First-principles data

A thin film exposing the (100) face of LaPdGe2Si (about 11 Å thick, orientation given in the ordered crystal's axes, with yttrium in place of the outermost lanthanum) was studied in vdW-DF2, where its work function φ equals 4.45 eV.
Within DFT-PBEsol, the (11-20) Sc2BiTe surface in R-3m (t_film = 6.2 Å) is found to have a specific surface energy of 0.93 J/m².
Hf2Ni2BiSb in C2/m was studied in N12 (remark: doubtful: it includes the strain energy of another functional's geometry), where its enthalpy of formation equals -0.45 eV atom⁻¹.
Ag substituting for Zn in ZnInGa3 in P1 (1/5 substitution) was studied in hybrid DFT (HSE06), where its N(E) within ~0.4 eV of E_F equals 0.300 states/eV per atom.
Fe3Al2 in Fdd2 was studied in MACE-MPA-0 (machine-learned potential), where its volume equals 12.4 Å^3/atom.
Ti2CoNiSi2 in Pmc21 was studied in r2SCAN+rVV10 (remark: doubtful: the average over energy may be far from the value at the Fermi level itself, and can even change the other way), where its N(E) within ~0.4 eV of E_F equals 0.672 states/eV per atom.
the (100) GaAl4As3Sb2 surface in I-4m2 (t_film = 4.2 Å) was studied in hybrid DFT (HSE06), where its conduction band minimum below the vacuum level equals 3.57 eV.
the (100) AgAlS2 surface in Pna21 (t_film = 6.6 Å) was studied in DFT (r2SCAN), where its valence band maximum below the vacuum level equals 5.80 eV.
Within HSE03+SOC, the (110) TaW2Mo surface in Fm-3m (t_film = 9.0 Å) is found to have a calculated VBM–CBM gap of 0.00 eV.
Within hybrid DFT (HSE06), the (100) NbWB surface in Cmcm (t_film = 4.9 Å) is found to have a work function φ of 4.02 eV.
Within DFT (r2SCAN), Sb substituting for Bi in TlCu2BiCl6 in R-3 (1/4 substitution) is found to have an a-axis length of 6.922 Å, a cell length c of 21.14 Å, a mean dopant–neighbour distance over the 6 closest atoms of 2.680 Å and a relative change in mean atomic volume of -1.107 %.
A neutral C-site vacancy in ZrNbAlC in P-6m2 (32-atom supercell, referenced to the pure elements) was studied in mBEEF (remark: doubtful: it includes the strain energy of another functional's geometry), where its defect formation enthalpy ΔH_f equals 3.24 eV.
Within CHGNet 0.3.0 (machine-learned potential), the (100) PtZn3 surface in I4/mmm (t_film = 5.7 Å) is found to have a specific surface energy of 0.47 J/m².
Ge2ZnO2BrCl in P-1 was studied in rev-vdW-DF2, where its calculated VBM–CBM gap equals 2.38 eV.
SrSb2 in P21/m was studied in DFT (r2SCAN), where its shortest nearest-neighbor distance equals 2.898 Å.
Within MS0, Sr3BiS4 in I4/mmm (remark: doubtful: it includes the strain energy of another functional's geometry) is found to have an enthalpy of formation of -1.75 eV atom⁻¹.